orthorhombic Cr5Si (space group Cmmm) by r2SCAN -> formation energy -0.06 eV/atom
rhombohedral Ba2RuOsO6 (space group R-3m) by r2SCAN -> formation energy -2.02 eV/atom
monoclinic Y6BiAs5 (space group C2/m) by r2SCAN+rVV10 -> formation energy -1.69 eV/atom
triclinic Co2MnO6 (space group P-1) by r2SCAN+U+rVV10 -> formation energy -1.12 eV/atom
orthorhombic Cs2BeVS4 (space group Fddd) by r2SCAN+rVV10 -> formation energy -1.34 eV/atom
La4Mn3TiO12 (space group P-1) by r2SCAN+U -> formation energy -3.20 eV/atom
rhombohedral Na4AgAt5 (space group R-3m) by r2SCAN+rVV10 -> formation energy -1.02 eV/atom
monoclinic PbIBr2 (space group C2/m) by r2SCAN+rVV10 -> formation energy -0.74 eV/atom
trigonal La2Au6In (space group P-3m1) by r2SCAN -> formation energy -0.70 eV/atom
monoclinic RbCoNbSe3 (space group P21/m) by r2SCAN -> formation energy -0.95 eV/atom
monoclinic C8H4ClNO2Te (space group P21/c) by r2SCAN+rVV10 -> formation energy -0.06 eV/atom
tetragonal Sr2Sc4As3O2 (space group I4/mmm) by r2SCAN -> formation energy -2.06 eV/atom
orthorhombic Cs5GeP3 (space group Pnma) by r2SCAN+rVV10 -> formation energy -0.53 eV/atom
tetragonal Ba2Au3Sn4Ge (space group P-4m2) by r2SCAN -> formation energy -0.58 eV/atom
Li4Al3Ge3O12Br (space group P-43n) by r2SCAN -> formation energy -2.44 eV/atom
orthorhombic RbV4Cl11 (space group Pmma) by r2SCAN+U+rVV10 -> formation energy -1.67 eV/atom